monoclinic HfO2 [P21/c] / AM05 (remark: doubtful: it includes the strain energy of another functional's geometry) / relative total energy (Pca21 phase taken as zero) -23.50 meV atom⁻¹